First-principles data

With AM05, we obtain for B2 IrLu (No. 221) a spin moment of Ir of 0.00 μB.

With B3LYP, we obtain for IrBaO₃ (No. 221) a spin moment of Ir of 0.43 μB.

Calculations on B2 IrZr with PBE yield a spin moment of Ir of 0.00 μB.

With r²SCAN, we obtain for IrO2 (P42/mnm) a spin moment of Ir of 0.00 μB.